DFT results

Hf2Pd5Au (112) in P4/mmm, #123 by PET-MAD, on a structure that it relaxed and DFT didn't => MLIP adsorption energy E_ads of H at the MLIP-relaxed geometry -0.54 eV, adsorption energy E_ads of CO (structure optimized and energy computed with a machine-learning interatomic potential) -1.24 eV, adsorption energy difference E_ads(H) − E_ads(CO) from MLIP relaxations 0.71 eV
Hf6Hg4C5 in P-3m1, #164 by DFT (r2SCAN) => crystal density 13.44 g/cc, E_hull (compound itself excluded from the hull) 24 meV atom⁻¹, cohesive energy (E_coh) 5.96 eV per atom, total DOS at the Fermi energy 0.35 per eV per atom
BaAgSF in P4/nmm, #129 by hybrid DFT (HSE06) => calculated direct gap Eg^dir 2.52 eV
Os2Ir2Pt (0001) in R-3m, #166 by PET-MAD, on a structure that it relaxed and DFT didn't => MLIP adsorption energy E_ads of H at the MLIP-relaxed geometry -0.61 eV, MLIP adsorption energy E_ads of N at the MLIP-relaxed geometry -1.15 eV, adsorption energy of H relative to that of N from a machine-learned potential (structures relaxed with the same potential) 0.53 eV